DFT results

MnRhNiSn (space group No. 216)
functional: GGA-PBEsol
volume per atom: 14.2 Å³ per atom